Q: What does PBE0-D3(BJ) give for the gas-phase reaction Ti(NMe2)3(NSi2H6) → Ti(NMe2)3 + NSi2H6 (NSi2H6: disilylamido) (remark: not checked against measurements)?
A: The bond dissociation enthalpy at 298 K is 415.9 kJ mol⁻¹ and the entropy of reaction at 298 K and 1 bar is 199 J/(mol K).

Q: What does ωB97M-V//PBE0-D3(BJ) give for the gas-phase reaction Ge(allyl)2 → Ge(allyl) + allyl (remark: not checked against measurements)?
A: The bond dissociation enthalpy at 298 K is 201.0 kJ mol⁻¹, the Gibbs free energy of reaction at 298 K and 1 bar is 149 kJ mol⁻¹, the Gibbs free energy of reaction at 500 K and 1 bar is 112 kJ mol⁻¹ and the Gibbs free energy of reaction at 700 K and 1 bar is 76 kJ mol⁻¹.

Task: estimate the CCSD(T)//PBE0-D3(BJ) result for the gas-phase reaction Ir(C5Me5)(chd) → Ir(chd) + C5Me5 (chd: 1,3-cyclohexadiene) (remark: not checked against measurements).
Answer: bond dissociation enthalpy at 298 K 532.0 kJ mol⁻¹

Task: estimate the ωB97M(2)//PBE0-D3(BJ) result for the gas-phase reaction Ti(OMe)4(OMe2) → Ti(OMe)4 + Me2O (remark: not checked against measurements).
Answer: bond dissociation enthalpy at 298 K 40.3 kJ mol⁻¹

Task: estimate the ωB97M-V//PBE0-D3(BJ) result for the gas-phase reaction Cu(dmamp) → Cu + dmamp (dmamp: 1-dimethylamino-2-methyl-2-propoxo) (remark: not checked against measurements).
Answer: bond dissociation enthalpy at 298 K 304.8 kJ mol⁻¹, Gibbs free energy of reaction at 298 K and 1 bar 261 kJ mol⁻¹, Gibbs free energy of reaction at 500 K and 1 bar 230 kJ mol⁻¹ and Gibbs free energy of reaction at 700 K and 1 bar 201 kJ mol⁻¹

Q: What does r2SCAN-D4//PBE0-D3(BJ) give for the gas-phase reaction WBr → W + Br (remark: a ground state's spin is unsure)?
A: The bond dissociation enthalpy at 298 K is 348.2 kJ mol⁻¹.

Task: estimate the r2SCAN-D4//PBE0-D3(BJ) result for the gas-phase reaction LiCp → Li + Cp (remark: not checked against measurements).
Answer: bond dissociation enthalpy at 298 K 342.9 kJ mol⁻¹

Q: What does r2SCAN-D4//PBE0-D3(BJ) give for the gas-phase reaction ZnEt2(OMe2) → ZnEt2 + Me2O (remark: not checked against measurements; a ligand is only loosely held)?
A: The bond dissociation enthalpy at 298 K is 26.8 kJ mol⁻¹.